First-principles data

CAM-B3LYP run on monoclinic SrCaMgPSb (space group Cc, monoclinic), Sr_Mg[0], 30-atom supercell finished: calculated widest DOS gap near the Fermi level EF = 4.315 eV, calculated ε(lowest unoccupied) − ε(highest occupied) = 4.315 eV
PBEsol run on triclinic Pt6Ag3AuCu4 (space group P1, triclinic) finished: mean density of states in a window of roughly ±0.4 eV centred on EF = 0.619 states/eV per atom, energy relative to the composition-weighted average of Pt3Ag2Cu2 and Pt3Au2Cu2 in their C2/m forms = -2.192 meV per atom
evGW0@PBEsol run on monoclinic La3BiO3 (space group C2/m, monoclinic) finished: calculated widest DOS gap near the Fermi level EF = 1.419 eV, calculated ε(lowest unoccupied) − ε(highest occupied) = 1.419 eV
r2SCAN run on KTaO3 (space group Pm-3m), Rh substituting for Ta, 1 in 8 finished: lattice parameter along the a axis = 3.984 angstrom, avg. dopant–NN distance (6 neighbors) = 1.982 angstrom, relative change in volume per atom = -0.897 %
PBEsol run on MgCd2ZnO4 (space group Cm), neutral Zn vacancy (site 1 of 2), 32-atom cell finished: total spin magnetic moment of the cell = 1.901 μ_B, maximum site-projected spin moment = 0.484 μ_B
r2SCAN+rVV10 run on tetragonal Zr2NiAl8 (space group P4/mmm, tetragonal), Zr_i[0], 44-atom supercell finished: mean density of states in a window of roughly ±0.4 eV centred on EF = 0.359 states/eV per atom
r2SCAN+SOC run on monoclinic scandium digermanide (space group C2/c, monoclinic), Si_Ge (site 2 of 3), substitution level 1/32 finished: mean density of states in a window of roughly ±0.4 eV centred on EF = 0.382 states/eV per atom
HSE06 run on Zr2IrPtSi2 (space group Pmn21), (010) surface, 13.1 Å film finished: calculated band gap = 0.0 eV
rVV10 run on NiS6F2 (space group C2/m) (remark: not the ground state) finished: average spacing between adjacent layers = 5.406 angstrom
r2SCAN run on monoclinic La8RuIrPt2 (space group P2/m, monoclinic) finished: mean density of states in a window of roughly ±0.4 eV centred on EF = 0.897 states/eV per atom
LDA run on orthorhombic CsRbKCdF5 (space group Imm2, orthorhombic) finished: volume per atom = 18 A^3/atom
r2SCAN+rVV10 run on monoclinic SrTa2V2O11 (space group Cm, monoclinic), Nb_Ta (site 2 of 2), substitution level 1/4 finished: ΔE_sub = 0.8 eV
MACE-MPA-0 (machine-learned potential) run on tetragonal V2MoO6 (space group P42/mnm, tetragonal), (001)-oriented surface, slab thickness = 4.1 Å finished: E_surf = 1.3 J m-2
optB86b-vdW run on orthorhombic In5As4Sb (space group Imm2, orthorhombic), (100)-oriented surface, slab thickness = 8.7 Å finished: conduction band minimum below the vacuum level = 4.2 eV
HSE06 run on orthorhombic Ti6Cu4InPb5 (space group Amm2, orthorhombic) (remark: doubtful: the cell and its end members may not have kept one structure) finished: energy relative to the composition-weighted average of Ti3Cu2In3 and Ti3Cu2Pb3 in their P-62m forms = 8.383 meV per atom
MGGAC run on Heusler HfPd2Al (space group Fm-3m), (110) surface, 4.5 Å film finished: work function = 4.1 eV
r2SCAN run on hexagonal SrGaSi (space group P-6m2, hexagonal), Ge_Ga, substitution level 1/8 finished: mean density of states in a window of roughly ±0.4 eV centred on EF = 0.357 states/eV per atom
PBEsol run on tetragonal Gd2BiO2 (space group I4/mmm, tetragonal), (100)-oriented surface, slab thickness = 7.7 Å finished: maximum site-projected spin moment = 6.828 μ_B
r2SCAN run on ScNbCo4 (space group F-43m), Zn substituting for Co, 1 in 16 finished: mean density of states in a window of roughly ±0.4 eV centred on EF = 1.202 states/eV per atom
HSEsol run on orthorhombic copper germanium selenide (space group Cmc21, orthorhombic), (100)-oriented surface, slab thickness = 5.8 Å finished: calculated band gap = 1.7 eV; vs measured: bulk Cu2GeSe3 (tetragonal): band gap = 0.79 eV (77 K, photoconductivity)
r2SCAN run on Ca2Ag3Ga4Al (space group P-4m2), neutral O interstitial, 30-atom cell finished: mean density of states in a window of roughly ±0.4 eV centred on EF = 0.392 states/eV per atom
HSE06 run on orthorhombic In8P7As (space group Pmmm, orthorhombic), V_P[0] (site 3 of 4), 32-atom supercell finished: mean density of states in a window of roughly ±0.4 eV centred on EF = 0.262 states/eV per atom
r2SCAN+D3(BJ) run on laitakarite (Bi4Se3), vanadium incorporated on the bismuth sublattice (3-fold site), substitution level 1/16 finished: lattice parameter along the a axis = 4.251 angstrom, c = 39.82 angstrom, avg. dopant–NN distance (3 neighbors) = 2.821 angstrom, relative change in volume per atom = -3.009 %
AM05 run on HfNi2As2 (space group P-3m1), neutral As vacancy, 30-atom cell finished: mean density of states in a window of roughly ±0.4 eV centred on EF = 0.648 states/eV per atom
PET-OMat-S (machine-learned potential) run on monoclinic In8As3Sb5 (space group Cm, monoclinic), S_As (site 2 of 3), substitution level 1/9 finished: ΔE_sub = -0.3 eV
HSE06 run on TlCu2InCl6 (space group R-3) finished: calculated widest DOS gap near the Fermi level EF = 2.907 eV, calculated ε(lowest unoccupied) − ε(highest occupied) = 2.907 eV
PBEsol run on tetragonal FrAuI2Cl (space group I4/mmm, tetragonal), (100)-oriented surface, slab thickness = 4.1 Å finished: ionization potential = 5.5 eV
PBEsol run on YPdNiIn, (110) film, about 9 Å thick, with Pb for the outermost In finished: mean nearest-neighbour distance = 2.699 angstrom, thickness excluding van der Waals radii = 7.435 angstrom, distance from a substituted site to the nearest host atom in the film = 2.762 angstrom
TM run on tetragonal IrCuZnGa (space group I-4m2, tetragonal), (100)-oriented surface, slab thickness = 5.7 Å finished: calculated band gap = 0.0 eV
HSE06 run on Cd4SSe2Te (space group I-42m), (100) surface, 9.2 Å film (remark: doubtful: the cell's symmetry or starting geometry may have kept it from a lower structure) finished: calculated band gap = 1.0 eV
PBEsol run on RbAgO2 (space group C2/c), Se substituting for O, 1 in 16 finished: ΔE_sub = 1.2 eV
HSE06 run on monoclinic NbFeS5 (space group P21/m, monoclinic) (remark: doubtful: the cell's symmetry or starting geometry may have kept it from a lower structure) finished: magnetic moment per atom = 0.2 μB per atom